DFT results

With r2SCAN, we obtain for N substituting for O (next to 1 Cr, 2 Ni and 1 Zn) in ZnCrNiO4 (Imma) (1 in 16) a substitution energy E_sub of 3.31 eV.

Calculations on a Bi_Zr center in Zr3O (R-3c, No. 167) (substituted fraction x = 1/24) with N12 (remark: doubtful: it includes the strain energy of another functional's geometry) yield a substitution energy E_sub of 1.01 eV.

With HSE06, we obtain for Rh substituting for Co in Co3Si (P63/mmc) (1 in 18) a substitution energy E_sub of -0.85 eV.

Calculations on Ti substituting for Ca (next to 6 Ge) in CaInGe (P63/mmc) (1 in 12) with PBEsol (remark: doubtful) yield a substitution energy E_sub of 2.42 eV.

With optB88-vdW, we obtain for an As_Te center (site 2 of 3) in 1T'-TaTe2 (C2/m, No. 12) (substituted fraction x = 1/18) (remark: doubtful: it includes the strain energy of another functional's geometry) a substitution energy E_sub of 0.43 eV.

With TM, we obtain for a S_O center in pinchite (Hg5O4Cl2) (substituted fraction x = 1/16) (remark: doubtful: it includes the strain energy of another functional's geometry) a substitution energy E_sub of 0.64 eV.

With HSE06, we obtain for Hf substituting for Zr in Zr2Ta2WC5 (C2/m) (1 in 6) a substitution energy E_sub of -0.04 eV.

Calculations on a Pb_In center in NbIn (I4/mmm, No. 139) (substituted fraction x = 1/12) with PBEsol yield a substitution energy E_sub of 0.37 eV.